First-principles data

Nb4Co5Ir3 (P2/m); PET-OMat-S (machine-learned potential) (remark: doubtful: the cell and its end members may not have kept one structure); energy of mixing ΔE_mix (reference states: NbCo2 and NbIr2, both in space group Fd-3m): -68.78 meV per atom